Calculated properties

Task: estimate the r2SCAN result for tetragonal Au2 Mg1 Pd1 (P4/mmm, No. 123).
Answer: nearest neighbours (Au–Au) 2.84 Å and nearest neighbours (Mg–Pd) 2.84 Å

Task: estimate the r2SCAN result for tetragonal Co1 Ru1 Sc1 Ti1 (P4mm, No. 99).
Answer: log moment slope with log volume 2.61 and hydrostatic bulk modulus 153 GPa

Q: What does r2SCAN give for Ca2Pd3As (R-3m)?
A: The bulk modulus is 96 GPa.

Q: What does r2SCAN give for monoclinic Ca2 Ni1 Sr1 (C2/m, No. 12)?
A: The mean Bader charge (Ca) is 0.99 e and the mean Bader charge (Ni) is -2.12 e.

Task: estimate the r2SCAN+rVV10 result for Sr2VS4 (P21/m) (remark: Some of its fitted couplings may be false, so none of these values can be relied on).
Answer: mean spins with what they induce (V) 1 μB

Q: What does r2SCAN give for hexagonal Al1 Ca1 Ga1 (P-6m2, No. 187)?
A: The mean interband ε2 from 800 to 2500 nm is 4.8.

Task: estimate the r2SCAN shifted to the HSE06 gap result for tetragonal Bi1 Ca1 La1 O6 Sr1 (P-4n2, No. 118).
Answer: onset of direct absorption at 1 per μm 4.16 eV, calculated onset above band gap 0.09 eV, onset of direct absorption at 10 per μm 4.63 eV, direct absorption at 589 nm 0.00 per μm and efficiency of an ideal solar cell 0.5 μm thick by direct absorption 0.0 %

Q: What does r2SCAN+U give for orthorhombic Fe1 O5 Sr2 Tl1 (Cmc21, No. 36)?
A: The mean Bader basin volume (Tl) is 15.9 Å³, the mean Bader basin volume (Sr) is 15.9 Å³, the mean Bader basin volume (Fe) is 9.3 Å³ and the mean Bader basin volume (O) is 14.2 Å³.